Calculated properties

formula & case & functional & remark & activation energy from the adsorbed state [eV] & ΔE‡ measured from the separated reactants [eV] & reverse barrier from the adsorbed products [eV] & maximum energy increase from any state to any later state along the reaction path, counting desorption [eV] \\
\hline
amorphous SiO2 with 4.1 F per nm² & etch step (*O)SiF3 + NF3(g) → *ONF2 + SiF4(g) (NF3 breaking the last Si-O back bond; once the site has reacted with 1 HF), at the Si that starts bonded to F at 1.56, F at 1.57, F at 1.57 and O at 1.61 Å, whose 1.61 Å bond breaks, 1.45 nm² cell & RPBE//r2SCAN+rVV10 & r2SCAN+rVV10 missed its lab check on barriers; a lower path may exist; one patch of a glass that a learned potential made; one site of one small amorphous model; the surface is metastable, as it has a lower form & 2.29 & 2.41 & 2.36 & 2.41 \\